Computed values

Si(nPr)Cl3 adsorbed on Si0.5Ge0.5(100)-(2×1), with one H on each dimer atom, molecular adsorption, coverage 0.82 nm⁻²; r2SCAN+rVV10 (remark: one random arrangement of the alloy); minimum non-bonding separation of adsorbate Cl from surface Ge 3.84 Å